| compound | space group | system | theory | result |
|---|---|---|---|---|
| Al4InP5 | R3m | biaxial ε_∥ = +1%, (0001) plane | r²SCAN | a-axis lattice constant 3.967 Å; cell length c 47.95 Å; theoretical density 2.879 g/cm³; mean distance to the closest neighbouring atom 2.383 Å; d_min(In–first shell) 2.491 Å; longest In–X distance (X = first-shell neighbor) 2.554 Å |
| PbCl4 | C2/c | 4.5 GPa | r2SCAN+D3(BJ) | a-axis lattice constant 11.23 Å; unit cell dimension b 4.943 Å; cell length c 9.693 Å; theoretical density 4.793 g/cm³; mean distance to the closest neighbouring atom 2.386 Å; d_min(Cl–first shell) 2.386 Å |